Computed values

- ordered Ta$_{0.2}$Nb$_{0.8}$W (P4/mmm): optPBE-vdW density of states N(E) averaged over approximately E$_F$ ± 0.2 eV 0.679 states/eV per atom
- ordered In$_{0.6}$Al$_{0.4}$P (R$\bar{3}$m): PBEsol density of states N(E) averaged over approximately E$_F$ ± 0.2 eV 0.454 states/eV per atom
- NbCrF$_6$ (P4/mmm), spins ferromagnetic: LDA density of states N(E) averaged over approximately E$_F$ ± 0.2 eV 0.398 states/eV per atom, near-E$_F$ spin polarization -15.17 %, highest spin moment of any atom 2.943 μ_B
- Pb$_3$Nb$_4$ (I4/mmm): rMS-RPBEl density of states N(E) averaged over approximately E$_F$ ± 0.2 eV 0.660 states/eV per atom